Simulation summary

InGaZnO₄ in the amorphous state, O atom (bonded to 2 In and 2 Zn at 1.89 to 2.21 Å), pristine, quenched model 3
functional: r2SCAN with semicore states
remark: such values missed their lab check; a learned potential made the glass
quadrupole coupling C_Q of ¹⁷O: 2.50 MHz